Computed values

According to GGA-PBE, the neutral V$_{\mathrm{Sb}}$ defect in rhombohedral InGaAsSb (R3m) (simulation box of 28 atoms) has a mean outward shift of the defect site's first shell of neighbours of -0.134 Å and a largest shift of a host atom of 0.893 Å.
According to GGA-PBEsol, the neutral V$_{\mathrm{Cd}}$ defect (site 2 of 2) in monoclinic NiPtCd$_2$Al$_8$ (P2/m) (simulation box of 24 atoms) has a mean outward shift of the defect site's first shell of neighbours of -0.298 Å and a largest shift of a host atom of 0.541 Å.
At the GGA-PBE level, the neutral Li$_{\mathrm{Nb}}$ defect in rhombohedral Li$_2$TaNbO$_6$ (R3) (simulation box of 40 atoms) shows a mean outward shift of the defect site's first shell of neighbours of 0.109 Å and a largest shift of a host atom of 0.265 Å.
At the PBE+D3(BJ) level, the neutral V$_{\mathrm{Te}}$ defect in trigonal WSTe (P$\bar{3}$m1) (24-atom supercell, -2.25% in-plane biaxial strain, (0001)-oriented in the ordered crystal's frame) shows a mean outward shift of the defect site's first shell of neighbours of -0.096 Å and a largest shift of a host atom of 0.126 Å.